Q: What does LAK on r2SCAN geometries give for a Ga atom (with a share of the trapped electrons; neighbours O at 1.89, 1.93 and 1.95 Å; nearest metal In at 2.71 Å; 1.59 Å from the defect) at an O vacancy (charge 0; the missing O was bonded to 1 In and 2 Ga; nearest metals Ga at 1.6 Å, In at 1.7 Å, Ga at 1.9 Å, Ga at 3.0 Å and Ga at 3.4 Å) in amorphous indium gallium oxide with an atomic In:Ga ratio of 1:2 (remark: such values missed their lab check; a learned potential made the glass)?
A: The quadrupole interaction constant C_Q of the ⁷¹Ga nucleus is 16.0 MHz and the EFG asymmetry parameter η is 0.39.

Q: What does optB88-vdW//rev-vdW-DF2 give for Al(CH3)2 on the CH3O-modified Al3Ta(110) slab (aluminum termination, initial CH3O surface density 8.6 per nm²) (surface cell area 1.4 nm²) (remark: the same calculation in rev-vdW-DF2 missed its lab check on clean surfaces; the surface itself rearranges; the layer rearranges into a higher form than its reference, and a lower one may exist; an adsorbed state may be short-lived; the layer has a lower arrangement that the search missed)?
A: The energy of formation from Al(s), CH4(g) and H2(g) is 0.42 eV.

Q: What does LAK on r2SCAN geometries give for an In atom (bonded to 5 O; to 6 O without the defect; 2.12 Å from the defect) at an O vacancy with one H 2.5 Å away (charge -1; as H on metal; the missing O was bonded to 1 In and 3 Zn; the metals nearest to the vacant site are Zn at 1.5 Å, Zn at 1.7 Å, In at 2.1 Å, Zn at 2.1 Å and Zn at 3.1 Å) in amorphous indium zinc oxide with an atomic In:Zn ratio of 1:3 (remark: such values missed their lab check, which had only other elements; a learned potential made the glass; it may ionize in a larger cell; metals trap two of the electrons, and in HSE06 such forms are almost never as stable as charge +1)?
A: The C_Q(¹¹⁵In) is -109 MHz.

Q: What does ωB97M-V//ωB97X-D3(BJ) give for gaseous TeMe(NiPr2) (name: (diisopropylamido)(methyl)tellurium)?
A: The contribution of tellurium 5p atomic orbitals to the molecular orbital holding the excess electron in the dissociated anion is 95 % and the root-mean-square radius of the orbital occupied by the excess electron in the dissociated anion is 1.8 Å.

Q: What does binary-encounter-Bethe (BEB) theory on G0W0 levels//ωB97X-D3(BJ) give for gaseous Mo(CO)5(CNMe) (name: pentacarbonyl(methyl isocyanide)molybdenum) (remark: not checked against measurements)?
A: The k_ion (Maxwellian electrons, k_BT = 2 eV) is 1.5e-15 m³/s, the k_ion (Maxwellian electrons, k_BT = 3 eV) is 8.1e-15 m³/s, the k_ion (Maxwellian electrons, k_BT = 5 eV) is 4.1e-14 m³/s and the k_ion (Maxwellian electrons, k_BT = 10 eV) is 1.9e-13 m³/s.

Q: What does hybrid DFT (HSE06) give for Ca on Ga's site next to Fe on Ga's site in β-Ga2O3 (C2/m) (in its lowest form at each charge) (remark: the supercell may bias an open shell's anisotropy; not checked against measurements)?
A: The formation energy relative to the unstrained crystal at -1.5% hydrostatic volume strain, charge +1, Fermi energy at the valence band edge is 140 meV, the formation energy relative to the unstrained crystal at +1.5% hydrostatic volume strain, charge +1, Fermi energy at the valence band edge is -144 meV, the formation enthalpy change of the defect in charge state +1 with -2% equibiaxial strain in the (001) plane, Fermi energy at the valence-band edge is 311 meV, the formation enthalpy change of the defect in charge state +1 with +2% equibiaxial strain in the (001) plane, Fermi energy at the valence-band edge is -264 meV, the ΔE^f (q = +1, E_F = E_v, σ ∥ [100], ε = -1%) is 24 meV and the ΔE^f (q = +1, E_F = E_v, σ ∥ [100], ε = +1%) is -24 meV.

Q: What does r2SCAN on rescaled PBEsol geometries give for a freestanding 1.19 nm (0001) film of cobalt (No. 194) (6 atomic layers thick, top surface covered by an ordered fluorine overlayer at 9.6 atoms nm⁻², T = 300 K, current ∥ [1-100]) (remark: not checked against measurements; for the clean film: a lower magnetic state may have been missed)?
A: The ballistic conductance relative to the clean film along the same crystal direction is 0.915.

Task: estimate the RPBE//rev-vdW-DF2 result for the reaction ZrBr2* + H* → ZrBr* + HBr* on Si-terminated ZrSi2(021) (axes c < a < b) (remark: this method puts whole depositions too far uphill).
Answer: reaction energy with each species adsorbed separately 1.89 eV

Task: estimate the DFT (r2SCAN) result for an O atom (bonded to 3 In and 1 Zn; 3.08 Å from the defect) at an O vacancy with one H 2.1 Å away (charge -1; as H on metal; the missing O was bonded to 1 In and 3 Zn; the metals nearest to the vacant site are Zn at 1.6 Å, Zn at 1.9 Å, In at 2.0 Å, Zn at 2.7 Å and Zn at 3.3 Å) in amorphous 3:1:1 indium-gallium-zinc oxide (remark: such values missed their lab check; a learned potential made the glass; it may ionize in a larger cell; metals trap two of the electrons, and in HSE06 such forms are almost never as stable as charge +1).
Answer: ¹⁷O NMR quadrupolar coupling parameter C_Q -2.30 MHz and EFG asymmetry parameter η 0.57

Q: What does rev-vdW-DF2 give for the band of the antisymmetric C-H stretch of CH2 bonded to C and Ru (2 modes per cell) at the reacting site after the step O-H* + Ru(EtCp)(dmpd) → O-Ru(dmpd)* + EtCpH (dmpd = 2,4-dimethylpentadienyl) on α-cristobalite SiO2(101) with 4.9 single silanols per nm² (1.6 nm² cell) (remark: not checked against measurements; the product may have lower forms)?
A: The IR intensity per cell with the field normal to the surface is 3.4 km/mol.

Q: What does harmonic transition-state theory on r2SCAN+rVV10//rev-vdW-DF2 give for *(CH3)3CNH2 → *(CH3)3CNH + *H on PF3*-precovered Mo(110), 3.6 PF3* nm⁻² (surface cell area 1.12 nm²) (remark: the same calculation in rev-vdW-DF2 missed its lab check on clean surfaces' barriers; any barrier to entering the layer is left out; may be too fast, as any rise to the separated fragments isn't counted)?
A: The log10 of the reactive sticking coefficient at 300 °C, neglecting site blocking by the layer is 0.0.

Q: What does LAK on r2SCAN geometries give for a Zn atom (bonded to 4 O; 3.45 Å from the defect) at interstitial H (charge +1; as a hydroxyl; nearest metals Zn at 2.4 Å, Zn at 2.5 Å, Zn at 2.6 Å, Zn at 2.8 Å and Zn at 2.8 Å) in amorphous Ga-Zn oxide (Ga:Zn = 1:5) (remark: such values missed their lab check; a learned potential made the glass)?
A: The electric quadrupole interaction constant C_Q(⁶⁷Zn) is 36.5 MHz.